Compound & Case & Functional & Remark & Result \\
\hline
perovskite-type SrTiO$_{3}$ in which zirconium replaces 1 of the titanium atoms in 4 formula units & (001) film, +2% biaxial strain, space group P1, pseudocubic axes with a ≤ b, single domain, T = 0 K, constant strain & LDA & the same calculation in r2SCAN+rVV10 missed its lab check; for one orientation of the dopants; the field probably drives it into or near another form; the cell is polar, so this may be a frozen ferroelectric's response; r2SCAN+rVV10 missed a lab check of how strain shifts anatase's soft mode; omits the quantum motion that keeps real SrTiO3 non-polar & out-of-plane induced polarization at 1 MV/cm (softer sense) 16.38 μC/cm²; out-of-plane W$_{st}$ at 1 MV/cm (softer field polarity) 8.20 J/cm³ \\
Ga/Ta-codoped Hf$_{0.5}$Zr$_{0.5}$O$_{2}$ in the antipolar Pbca phase, 6.25 cation% Ga and 6.25 cation% Ta & fully relaxed, single Hf$_{14}$Zr$_{14}$Ga$_{2}$Ta$_{2}$O$_{64}$ SQS & r²SCAN & not checked against measurements & calculated band gap (counting any defect levels) 4.16 eV \\
isolated W adatom on NH-terminated TiN(111) (1 ML NH on the sites of the next N layer) & no chemical reaction with the support & RPBE & the same calculation in r2SCAN+rVV10 missed its lab check; rests on an intact structure that is metastable against reacting with the surface; an idealized termination & adsorption energy relative to the isolated gas-phase atom (positive = exothermic) 3.74 eV \\
a free-standing (211) film of 5 cation layers cut from antipolar orthorhombic (Pbca) Hf0.5Zr0.5O2 & indexed on a 10.0 × 5.2 × 5.1 Å cell, Hf and Zr in alternate planes, with 4 H2O taken up on each face per 90 Å² cell & LDA on r2SCAN+rVV10 geometries & not checked against measurements; sensitive to the arrangement of H & magnitude of the vacuum-level offset between the two faces 0.34 eV \\
bare (110) face of NiAl & Cl atom (in ClSn; bonded to Sn, and to Al of the surface) of reacted SnCl4 (split into Cl3Sn (on Al and Ni) and Cl (on Al and Ni)), adsorbed at an areal density of 1.08/nm² & RPBE ΔSCF on r2SCAN+rVV10 geometries & its lab check passed, but had no case like this; other products may be lower & chlorine 2p3/2 electron binding energy below the Fermi level after calibration against a single experimental peak 198.42 eV \\
elementary step SiI$_{2}$OCH$_{3}$* + * → CH$_{3}$O* + SiI$_{2}$* on Si-terminated NbSi$_{2}$(10-12) & - & RPBE//rev-vdW-DF2 & - & activation energy from the adsorbed reactant 0.11 eV \\
free pair of neutral indium and mercury atoms & zero of energy at infinitely separated atoms, lowest electronic state obtained & scalar-relativistic ωB97M-V & not checked against measurements & V(r = 2.6 Å) 0.091 eV; V(r = 2.8 Å) -0.118 eV \\
Si(111) capped by a monolayer of H, one on each topmost Si & etch step (*Si)GeH2Cl + HF(g) + H2O(g) → *SiH + GeH2ClF(g) + H2O(g) (HF breaking the last Ge-Si back bond, with H2O as the proton's relay), 1.15 nm^2 surface supercell & r2SCAN+rVV10 & - & Ge-F separation at the saddle point (bond formed in the reaction) 1.82 Å; O-H separation at the saddle point (bond formed in the reaction) 1.05 Å; Si-H separation at the saddle point (bond formed in the reaction) 2.82 Å; fluorine-hydrogen distance in the transition-state geometry, for the bond that breaks 1.38 Å; oxygen-hydrogen distance in the transition-state geometry, for the bond that breaks 0.99 Å; germanium-silicon distance in the transition-state geometry, for the bond that breaks 3.31 Å \\